Calculated properties

added nitrogen atom in amorphous TiN, averaged over supercells, most stable site in each by DFT-r2SCAN (remark: a most stable site has a host atom moved to another place, and a lower one may have been missed; a learned potential made the glass) → distance from N to the nearest host atom 1.93 Å, coordination number of N 4.5